Simulation summary

## La$_2$Hf$_2$O$_7$ (#12)
G0W0+BSE results
index of refraction at 589 nm (excitons included): 1.958

## MgTiAu$_4$ (#65)
DFT (LDA) results
E$_f$: -0.53 eV per atom

## NaEuAg$_2$Cu$_2$Ge$_4$ (#21)
HSEsol results
calculated bandgap: 0.00 eV

## KNaPH (#156), under uniaxial strain of +1.5% in the [11$\bar{2}$0] direction
DFT-r2SCAN results
calculated minimum direct band gap: 1.833 eV